Simulation summary

r2SCAN + SOC run on Sr3In4Pb in Cmcm (remark: The undoped crystal's own electrons and holes change the coefficient by 10 μV/K or more up to 10²⁰ per cm³ at 300 K, up to 10²¹ at 600 K and up to 10²¹ at 900 K, and the second set's often at heavier doping and lower temperature too. Those values hang on the overlap, and on giving electrons and holes the same relaxation time. r2SCAN can close a real gap. HSE06 gives these bands no gap) finished: σcc/τ at zero doping and T = 300 K = 29 ×10¹⁸ per Ω m s, σcc/τ at zero doping and T = 600 K = 31 ×10¹⁸ per Ω m s, σcc/τ at zero doping and T = 900 K = 36 ×10¹⁸ per Ω m s
r2SCAN + SOC run on MgBeSn2P4 in I-4 finished: intrinsic electrical conductivity in the a direction divided by the relaxation time at 900 K = 0.0017 ×10¹⁸ per Ω m s, σcc/τ at zero doping and T = 900 K = 0.00095 ×10¹⁸ per Ω m s